Computed values

tetragonal AcZnPO (space group P4/nmm, No. 129) by r2SCAN+D3(BJ) → directionally averaged hole effective mass (harmonic mean) 0.415 mₑ
Sr2AsI, (11-20) slab, thickness ≈ 9 Å, indices referred to the ordered cell, Sb substituted for the outermost As by GGA-PBEsol → ⟨dNN⟩ 3.111 Å, thickness between the outermost atoms 7.434 Å, substituent–host NN distance in the slab 3.149 Å
orthorhombic MgZnS2 (space group Pmc21, No. 26) by r²SCAN → lattice parameter a 3.904 Å, unit-cell parameter b 6.785 Å, length of lattice vector c 6.362 Å
tetragonal ScTi2Ir9 (space group P4/mmm, No. 123), Ir-site Ag (Ag_Ir) (site 1 of 4), 5.56% Ag-doped by r²SCAN → lattice parameter a 3.882 Å, length of lattice vector c 11.65 Å, average distance from the dopant site to its 12 nearest neighbors 2.800 Å, relative change in volume per atom 0.746 %
SnPbHgO2Cl2 (space group Cm) by MACE-MPA-0 (machine-learned potential) → bulk modulus B0 23 GPa
tetragonal La2BiTe (space group I41/amd, No. 141), neutral Bi-on-Te antisite (Bi_Te), 32-site supercell by rMS-RPBEl → DOS near EF (about ±0.4 eV) 0.450 states/eV per atom
monoclinic Ba2Au2Sn (space group C2/m, No. 12) by DFT-LDA → DOS near EF (about ±0.4 eV) 0.465 states/eV per atom
monoclinic Sr5CaO6 (space group C2/m, No. 12), O-site P (P_O) (site 2 of 2), 1 of 24 replaced by GW (G0W0 from r2SCAN) (remark: doubtful) → calculated max. energy gap near EF 2.002 eV
orthorhombic Zr3SiO (space group Cmcm, No. 63) by r2SCAN+rVV10 → E_form -1.69 eV per atom
Ca2Cu3ZnGa4 (space group P-4m2) by r²SCAN → lattice parameter a 4.170 Å, length of lattice vector c 10.18 Å
triclinic Y2Nb2C3 (space group P-1, No. 2), neutral Y-on-Nb antisite (Y_Nb), 35-atom simulation cell, with respect to the elemental phases by optB88-vdW (remark: doubtful: it includes the strain energy of another functional's geometry) → E_form 0.92 eV
monoclinic Mg2BrI3 (space group Pm, No. 6), two-dimensional (2D) nanosheet, 2-layer by rVV10 → conduction band minimum below the vacuum level 3.04 eV